DFT results

1. c-boron nitride, B-site Mn (Mn$_\text{B}$), charge +1, spin 1/2, about D2d symmetry, nucleus: B with 4 N at 1.56 to 1.57 Å, 3.62 Å from the atom with the most spin, mean of 2 alike: r2SCAN on HSE06 geometries quadrupole coupling eQVzz/h of ¹¹B -0.12 MHz, net spin on the atom (in its Voronoi cell) 0.000 electrons